Simulation summary

| formula | space group | case | method | DOS near EF (about ±0.4 eV) [states/eV per atom] |
|---|---|---|---|---|
| SrCu2Al3 | No. 63 | Ga_Al (7-fold site), 1 out of 12 | r²SCAN | 0.218 |
| Ru2Cl5I | No. 38 | neutral V_Cl (site 3 of 3), 32 atoms/cell | r2SCAN+rVV10 | 0.668 |